Calculated properties

Calculations on ordered In0.5Ga0.5Sb (Cm, monoclinic) with GGA-PBEsol yield an a of 7.716 Å, a b of 4.453 Å, a unit cell dimension c of 7.358 Å, a mass density of 5.624 g cm⁻³ and an average nearest-neighbor distance of 2.699 Å.

With GGA-PBEsol, we obtain for NiRu (R-3m, rhombohedral) an a of 2.606 Å, a unit cell dimension c of 24.68 Å, a mass density of 10.97 g cm⁻³, an average nearest-neighbor distance of 2.514 Å, a shortest center-to-vertex distance in the Ru coordination polyhedron of 2.562 Å and a distance from Ru to its farthest first-shell neighbor of 2.606 Å.